Computed values

Cd2SeTe (space group C2) | bond-order (force field) | energy difference ΔE with respect to the C222 ordered configuration: 3.600 meV/atom